BaInGe [#156] was studied in GGA-PBEsol, where its product of resistivity and electron mean free path in the ab plane equals 23.89 10⁻¹⁶ Ω m² and its (ρλ)_c equals 23.39 10⁻¹⁶ Ω m².